Computed values

gas-phase reaction InMe(OH)2 → InMe(OH) + OH
functional: r2SCAN-D4//PBE0-D3(BJ)
remark: not checked against measurements
bond dissociation enthalpy at 298 K: 350.0 kJ/mol

the gas-phase reaction Zn(acac)2(OH2) → Zn(acac)2 + H2O, acac: acetylacetonato
functional: CCSD(T)//PBE0-D3(BJ)
remark: not checked against measurements; a ligand is only loosely held
bond dissociation enthalpy at 298 K: 23.1 kJ/mol

gas-phase reaction InH2I → InHI + H
functional: ωB97M-V//PBE0-D3(BJ)
remark: not checked against measurements
bond dissociation enthalpy at 298 K: 288.9 kJ/mol
Gibbs energy of reaction at 298 K and 1 bar: 253 kJ/mol
Gibbs energy of reaction at 500 K and 1 bar: 229 kJ/mol
Gibbs energy of reaction at 700 K and 1 bar: 204 kJ/mol

gas-phase reaction ScCp2(NHtBu) → ScCp2 + NHtBu
functional: ωB97M(2)//PBE0-D3(BJ)
remark: not checked against measurements
bond dissociation enthalpy at 298 K: 365.0 kJ/mol

gas-phase reaction GaCl2(NHtBu) → GaCl2 + NHtBu
functional: ωB97M-V//PBE0-D3(BJ)
remark: not checked against measurements
bond dissociation enthalpy at 298 K: 335.9 kJ/mol
Gibbs energy of reaction at 298 K and 1 bar: 283 kJ/mol
Gibbs energy of reaction at 500 K and 1 bar: 244 kJ/mol
Gibbs energy of reaction at 700 K and 1 bar: 206 kJ/mol

the gas-phase reaction Si(NMe2)2(OH)2 → Si(NMe2)(OH)2 + NMe2
functional: PBE0-D3(BJ)
remark: not checked against measurements
bond dissociation enthalpy at 298 K: 396.1 kJ/mol
reaction entropy at 298 K and 1 bar: 194 J/(mol K)

gas-phase reaction CrO2H2 → CrO2H + H
functional: PBE0-D3(BJ)
remark: not checked against measurements
bond dissociation enthalpy at 298 K: 199.1 kJ/mol
reaction entropy at 298 K and 1 bar: 124 J/(mol K)

the gas-phase reaction GaCpMe2 → GaCpMe + Me
functional: ωB97M(2)//PBE0-D3(BJ)
remark: not checked against measurements
bond dissociation enthalpy at 298 K: 312.0 kJ/mol

gas-phase reaction LaCp2Cl → LaCp2 + Cl
functional: r2SCAN-D4//PBE0-D3(BJ)
remark: not checked against measurements
bond dissociation enthalpy at 298 K: 518.2 kJ/mol

the gas-phase reaction YI3 → YI2 + I
functional: ωB97M-V//PBE0-D3(BJ)
remark: not checked against measurements
bond dissociation enthalpy at 298 K: 364.4 kJ/mol
Gibbs energy of reaction at 298 K and 1 bar: 324 kJ/mol
Gibbs energy of reaction at 500 K and 1 bar: 294 kJ/mol
Gibbs energy of reaction at 700 K and 1 bar: 264 kJ/mol

the gas-phase reaction Se(tBu)Cl → SeCl + tBu
functional: CCSD(T)//PBE0-D3(BJ)
bond dissociation enthalpy at 298 K: 258.5 kJ/mol

the gas-phase reaction InH3(AsH3) → InH3 + AsH3
functional: r2SCAN-D4//PBE0-D3(BJ)
remark: this method missed its lab check
bond dissociation enthalpy at 298 K: 34.6 kJ/mol

gas-phase reaction Rh(thd)(C2H4)2 → Rh(C2H4)2 + thd, thd: 2,2,6,6-tetramethyl-3,5-heptanedionato
functional: PBE0-D3(BJ)
remark: not checked against measurements
bond dissociation enthalpy at 298 K: 361.7 kJ/mol
reaction entropy at 298 K and 1 bar: 240 J/(mol K)

gas-phase reaction LaCl3(PMe3) → LaCl3 + PMe3
functional: PBE0-D3(BJ)
remark: not checked against measurements
bond dissociation enthalpy at 298 K: 123.0 kJ/mol
reaction entropy at 298 K and 1 bar: 162 J/(mol K)

gas-phase reaction Pd(thd)2 → Pd(thd) + thd, thd: 2,2,6,6-tetramethyl-3,5-heptanedionato
functional: ωB97M-V//PBE0-D3(BJ)
remark: not checked against measurements
bond dissociation enthalpy at 298 K: 341.7 kJ/mol
Gibbs energy of reaction at 298 K and 1 bar: 265 kJ/mol
Gibbs energy of reaction at 500 K and 1 bar: 210 kJ/mol
Gibbs energy of reaction at 700 K and 1 bar: 157 kJ/mol

gas-phase reaction Ga(allyl)3 → Ga(allyl)2 + allyl
functional: ωB97M-V//PBE0-D3(BJ)
remark: not checked against measurements
bond dissociation enthalpy at 298 K: 239.7 kJ/mol
Gibbs energy of reaction at 298 K and 1 bar: 188 kJ/mol
Gibbs energy of reaction at 500 K and 1 bar: 150 kJ/mol
Gibbs energy of reaction at 700 K and 1 bar: 114 kJ/mol

gas-phase reaction Te(tBu)2 → Te(tBu) + tBu
functional: PBE0-D3(BJ)
remark: spin-orbit coupling is treated only roughly
bond dissociation enthalpy at 298 K: 179.8 kJ/mol
reaction entropy at 298 K and 1 bar: 201 J/(mol K)

gas-phase reaction SiH3(nPr) → SiH3 + nPr
functional: ωB97M-V//PBE0-D3(BJ)
bond dissociation enthalpy at 298 K: 360.2 kJ/mol
Gibbs energy of reaction at 298 K and 1 bar: 308 kJ/mol
Gibbs energy of reaction at 500 K and 1 bar: 271 kJ/mol
Gibbs energy of reaction at 700 K and 1 bar: 236 kJ/mol

gas-phase reaction GeH3(hmds) → GeH3 + hmds, hmds: bis(trimethylsilyl)amido
functional: CCSD(T)//PBE0-D3(BJ)
remark: not checked against measurements
bond dissociation enthalpy at 298 K: 378.0 kJ/mol

gas-phase reaction HfBr4 → HfBr3 + Br
functional: ωB97M(2)//PBE0-D3(BJ)
remark: not checked against measurements
bond dissociation enthalpy at 298 K: 437.1 kJ/mol

gas-phase reaction B(SMe)3 → B(SMe)2 + SMe
functional: r2SCAN-D4//PBE0-D3(BJ)
remark: not checked against measurements
bond dissociation enthalpy at 298 K: 387.3 kJ/mol

the gas-phase reaction ZnMe(NCO) → ZnMe + NCO
functional: r2SCAN-D4//PBE0-D3(BJ)
remark: not checked against measurements
bond dissociation enthalpy at 298 K: 433.0 kJ/mol

gas-phase reaction CrO2(NH2)2 → CrO2(NH2) + NH2
functional: CCSD(T)//PBE0-D3(BJ)
remark: not checked against measurements; a large T1 diagnostic
bond dissociation enthalpy at 298 K: 269.3 kJ/mol

the gas-phase reaction PH2Ph → PH2 + Ph
functional: CCSD(T)//PBE0-D3(BJ)
remark: not checked against measurements; a structure keeps a stray imaginary mode
bond dissociation enthalpy at 298 K: 341.2 kJ/mol

the gas-phase reaction As(OiPr)3 → As(OiPr)2 + OiPr
functional: r2SCAN-D4//PBE0-D3(BJ)
remark: not checked against measurements
bond dissociation enthalpy at 298 K: 311.3 kJ/mol

the gas-phase reaction NbF5(CO) → NbF5 + CO
functional: CCSD(T)//PBE0-D3(BJ)
remark: not checked against measurements
bond dissociation enthalpy at 298 K: 33.4 kJ/mol

gas-phase reaction In(tfac) → In + tfac, tfac: trifluoroacetylacetonato
functional: r2SCAN-D4//PBE0-D3(BJ)
remark: not checked against measurements; spin-orbit coupling is treated only roughly
bond dissociation enthalpy at 298 K: 388.4 kJ/mol

gas-phase reaction HfCl4(PMe3) → HfCl4 + PMe3
functional: PBE0-D3(BJ)
remark: not checked against measurements
bond dissociation enthalpy at 298 K: 106.3 kJ/mol
reaction entropy at 298 K and 1 bar: 158 J/(mol K)

gas-phase reaction VOCl3 → VOCl2 + Cl
functional: ωB97M-V//PBE0-D3(BJ)
bond dissociation enthalpy at 298 K: 294.8 kJ/mol
Gibbs energy of reaction at 298 K and 1 bar: 250 kJ/mol
Gibbs energy of reaction at 500 K and 1 bar: 220 kJ/mol
Gibbs energy of reaction at 700 K and 1 bar: 191 kJ/mol

gas-phase reaction BCl3(OMe2) → BCl3 + Me2O
functional: CCSD(T)//PBE0-D3(BJ)
bond dissociation enthalpy at 298 K: 56.5 kJ/mol

gas-phase reaction Hf(NMe2)4(OH2) → Hf(NMe2)4 + H2O
functional: r2SCAN-D4//PBE0-D3(BJ)
remark: not checked against measurements; a species has a lower, rearranged form
bond dissociation enthalpy at 298 K: 31.2 kJ/mol

the gas-phase reaction TiCpF3 → TiCpF2 + F
functional: r2SCAN-D4//PBE0-D3(BJ)
bond dissociation enthalpy at 298 K: 545.3 kJ/mol